DD-r2SCANH with spin-orbit coupling predicts that Ba3 Lu2 Mo1 O9 (P-3m1) has a calculated band gap of 3.66 eV.